Ge6SnSe8, neutral missing Ge atom in a sheet, 30-site supercell; HISS; theoretical widest gap in the density of states around E_F 1.289 eV; theoretical energy separation between the highest filled and lowest empty states 1.289 eV